Simulation summary

r2SCAN run on BaFe2PbO6 (P4/mmm), -2.4% biaxial strain in the (001) plane finished: magnetization M = 0.77 μB/atom
PBEsol run on Li4NiO8Ru3 (R-3m) finished: magnetization M = 0.37 μB/atom
PBE run on Ce2YScO6 (P3m1) finished: magnetization M = 0.20 μB/atom
PBE run on alpha-FeSO4 (Cmcm), spins ferromagnetic finished: magnetization M = 0.67 μB/atom
PW91 run on Li8O6V (R-3), +2.25% biaxial strain parallel to (0001) finished: magnetization M = 0.07 μB/atom
PBE run on CoCu4In (Cmc21) finished: magnetization M = 0.00 μB/atom
PBE run on Co3Fe2Pt3 (P-4m2), uniaxial strain ∥ [001]: +2.4%, transverse dimensions constant finished: magnetization M = 1.52 μB/atom
revPBE run on O4TaTi (I-4m2), -1% strain applied along the [100] axis finished: magnetization M = 0.13 μB/atom
PBEsol run on CuGaInO4 (R3m), -0.75% strain applied along the [11-20] axis finished: magnetization M = 0.14 μB/atom
PBE+U run on Cs2F12GeMn3 (R-3m) finished: magnetization M = 0.28 μB/atom
LDA run on Mn2SeTe (P3m1) (remark: not the ground state) finished: magnetization M = 2.45 μB/atom
r2SCAN run on LaTiSc2O6 (P-3m1) finished: magnetization M = 0.10 μB/atom